DFT results

r2SCAN predicts that Cd3Zn3SeSTe4 (Pm, #6) ((1,1) superlattice) has an average bond length from S to its 4 closest atoms of 2.547 Å and an average bond length from Se to its 4 closest atoms of 2.612 Å.